DFT results

- biaxially strained (−3.0%) clean Si(001)-(2×1), reaction In (second layer) + Si (top layer) → In (top layer) + Si (second layer) (direct exchange between the top two layers; the two bonded atoms swap places directly, with no adatom or vacancy to help), 2.22 nm² cell: r2SCAN+rVV10 (remark: the surface rearranged as it relaxed) zero-point correction to the activation barrier (from an intermediate) -0.04 eV, zero-point correction to the reaction energy 0.01 eV
- bare InP(110), reaction H2O → OH* + H* (dissociative adsorption), 1.47 nm² cell: r2SCAN+rVV10 zero-point correction to the activation barrier (from the adsorbed state) -0.12 eV, zero-point correction to the transition-state energy (relative to the separated reactants) -0.03 eV, zero-point correction to the adsorption energy before reaction 0.09 eV, zero-point correction to the reaction energy (from the separated reactants to the product) -0.01 eV
- amorphous SiO2 with 4.1 OH per nm², etch step (*O)SiF3 + HF(g) + iPrOH(g) → *OH + CH3(CH(CH3)(OH))(g) + SiF4(g) (HF breaking the last Si-O back bond, with iPrOH as the proton's relay; once the site has reacted with 2 HF), at the Si that starts bonded to F at 1.56, F at 1.57, F at 1.57 and O at 1.60 Å, whose 1.60 Å bond breaks, 1.45 nm² cell: r2SCAN+rVV10 (remark: one patch of a glass that a learned potential made; one site of one small amorphous model; the saddle covers only part of the step; the surface is metastable, as it has a lower form) zero-point correction to the activation barrier (from the adsorbed state) -0.03 eV, zero-point correction to the transition-state energy (relative to the separated reactants) 0.10 eV
- H-precovered InN(0001̄), reaction Ga(CH3)3(g) + H* → Ga(CH3)2* + CH4(g) (exchange with a surface group; the molecule's C atom bonds to the surface group's H atom, and the rest of the molecule stays on the surface) at a surface N atom, H on three top atoms in four, 1.30 nm² cell: r2SCAN+rVV10 zero-point correction to the activation barrier (from the adsorbed state) -0.14 eV, zero-point correction to the transition-state energy (relative to the separated reactants) -0.08 eV, zero-point correction to the adsorption energy before reaction 0.06 eV, zero-point correction to the reaction energy (from the separated reactants to the separated products) -0.01 eV